{"formula": "F interstitial in low-density amorphous InGaZnO4 (4.75 g/cm³)", "case": "site where it relaxes to a fluoride ion in charge state -1, F coordinated to two Zn atoms at 1.96 and 2.29 Å, EF at the CBM, relative to ½F2", "xc": "r²SCAN", "remark": "a learned potential made the glass; not checked against measurements; one site in one model", "formation energy of the defect in the -1 charge state [eV]": -3.47}
{"formula": "bare 4H-SiC(11-20)", "case": "surface Si atom (bonded to 3 C, and to C of the adsorbate; 0.1 Å above the adsorbate-free surface's top heavy atom) beside reacted SiMe3Cl (split into C2H6ClSi (on C and Si) and CH3 (on Si)), coverage 0.93 per nm²", "xc": "r²SCAN ΔSCF on r²SCAN+rVV10 geometries", "remark": "its lab check passed, but had no case like this; other products may be lower", "Si 2p3/2 binding energy (referenced to the vacuum level of the adsorbate-free surface, calibrated to one measured line) [eV]": 105.40, "binding energy offset of the silicon 2p3/2 photoemission peak from the substrate's own peak [eV]": -0.14, "Si 2p3/2 CLS in the initial-state approximation, relative to the substrate peak [eV]": -0.37, "final-state contribution to the Si 2p3/2 core-level shift relative to the substrate peak [eV]": 0.23}